Compound; System; Functional; Result
gaseous TiEt⁻; triplet, anion of: ethyltitanium; ωB97X-D3(BJ); distance between the central Ti atom and a coordinating C atom 2.203 Å
gaseous TiEt(OMe)3; -; PBE0-D3(BJ); "Ti-C bond distance, center to ligand 2.080 Å; Ti-O bond distance, center to ligand 1.782 Å; intrinsic atomic orbital charge on the central Ti 1.44 e; Bader charge of the central Ti atom 2.19 e"
gas-phase silylation TS for Ti(CH₃)Cl₃ + Si₂H₆ → Ti(SiH₃)Cl₃ + SiH₃CH₃; on the S = 0 spin surface; ωB97X-D3(BJ); "Ti-C distance (breaking bond) 2.26 Å; breaking-bond Ti-C MBO 0.63; d(Si–Si) of the breaking bond 2.46 Å; Mayer bond-order index for the dissociating Si-Si bond 0.58; forming Ti–Si bond length 2.74 Å; Mayer bond order of the developing titanium–silicon bond 0.47"
the transition state of the gas-phase ligand exchange Ti(CH3)Cl3 + AlH3 → TiHCl3 + AlH2(CH3); singlet path, step 2 of 2; ωB97X-D3(BJ); "scissile Ti–C bond distance 2.34 Å; MBO of the Ti–C bond that breaks in the reaction 0.57; scissile Al–H bond distance 1.71 Å; MBO of the Al–H bond that breaks in the reaction 0.41; d(Ti–H) for the bond formed by the reaction 1.78 Å; Mayer bond order (MBO) of the Ti–H bond created during the reaction 0.54"